Simulation summary

According to ωB97X-D3(BJ), gaseous AsOF⁻ (doublet, anion of: fluorooxoarsenic) has an interatomic distance d(As-O) of 1.657 Å, an interatomic distance d(As-F) of 1.851 Å and a bond angle ∠(F–As–O) of 104 degrees.